Calculated properties

ditungsten boride (W2B) (space group I4/mcm, #140), (101) face, t_film = 9.0 Å; DFT (r2SCAN); work function Φ 4.34 eV
Mg-La-Y compound MgLa2Y (space group C2/m, #12), (100) face, t_film = 13.1 Å; HISS; work function Φ 3.02 eV
BaPt4Si4 (space group I4/m), (001) surface, 6.9 Å film; optB88-vdW; work function Φ 4.26 eV
Co-Sn compound Co8Sn (space group I4/mmm, #139), (100) face, t_film = 11.3 Å; hybrid DFT (HSE06) (remark: doubtful: the run may have ended in a false, metastable or unconverged electronic or spin state); work function Φ 4.27 eV
Zr3RhPd2Al3 (space group P-62m), (10-10) surface, 18.5 Å film; DFT (r2SCAN); work function Φ 3.71 eV
Sc-Cu-Ga compound Sc2CuGa2 (space group P4/mbm, #127), (100) face, t_film = 12.9 Å; hybrid DFT (HSE06); work function Φ 3.36 eV
lanthanum platinum antimonide LaPt3Sb (space group I4mm, #107), (100) face, t_film = 12.5 Å; DFT (PBEsol); work function Φ 3.82 eV
Ti-V-Mn compound Ti2V2Mn (space group I4/mmm, #139), (110) face, t_film = 6.4 Å; r2SCAN+rVV10 (remark: doubtful); work function Φ 4.57 eV
Mg-Au-In compound Mg4Au2In (space group R-3m, #166), (10-11) face, t_film = 11.9 Å; HISS; work function Φ 3.76 eV
zirconium tantalum nitride Zr4TaN4 (space group I4/m, #87), (001) face, t_film = 6.9 Å; hybrid DFT (HSE06); work function Φ 2.97 eV
Nb-Co-Ag compound Nb2Co3Ag (space group Ama2, #40), (010) face, t_film = 12.4 Å; vdW-DF-cx; work function Φ 3.69 eV
AgBrCl (space group Cm, #8), sheet, 3-layer-thick film; rVV10 (remark: doubtful); work function Φ 6.48 eV
Mg-Y-Al compound MgYAl4 (space group Immm, #71), (100) face, t_film = 4.5 Å; DFT (r2SCAN); work function Φ 4.18 eV
La-Pd-Ag compound La4Pd2Ag5 (space group P2/m, #10), (100) face, t_film = 22.1 Å; r2SCAN+SOC; work function Φ 3.45 eV
Fe-Co compound Fe3Co4, (001) film, thickness ≈ 10 Å, indexed as {100} in the underlying cubic cell, Mn substituted for the outermost Co; HISS; work function Φ 3.49 eV
Hf3TiIn (space group Cmcm), (001) surface, 4.4 Å film; GAM; work function Φ 3.62 eV
nickel iodide NiI3 (space group R-3, #148), sheet, 1-layer; rVV10; work function Φ 5.65 eV
Ti-V compound TiV5 (space group Cmmm, #65), (100) face, t_film = 8.6 Å; TM; work function Φ 4.85 eV
B2 SmTl(110), t_film = 5.5 Å; PBEsol+SOC; work function Φ 3.03 eV
Ir-Co compound IrCo (space group R-3m, #166), (10-11) face, t_film = 9.1 Å; DFT (PBEsol) (remark: doubtful: this method may have relaxed the cell to another structure than the given one); work function Φ 5.20 eV
calcium scandium selenide CaScSe2 (space group P4/nmm, #129), (100) face, t_film = 7.9 Å; vdW-DF-cx; work function Φ 2.48 eV
palladium gold telluride Pd8Au2Te (space group C2/m, #12), (100) face, t_film = 20.6 Å; MGGAC; work function Φ 5.02 eV
Hf-Pt-Pd compound Hf2Pt3Pd, (110) film, ca. 7 Å thick; hybrid DFT (HSE06); work function Φ 4.37 eV
Y3Ag2Al (space group P-3m1), (10-10) surface, 4.4 Å film; DFT (r2SCAN); work function Φ 3.00 eV